amorphous InGaZnO4 with a low mass density of 4.75 g cm⁻³, Ga atom (bonded to 4 O at 1.84 to 1.92 Å), defect-free, melt-quenched sample 5; DFT (r2SCAN) (remark: such values missed their lab check; a learned potential made the glass); C_Q (e²qQ/h) of ⁷¹Ga: 24.7 MHz; η (EFG): 0.82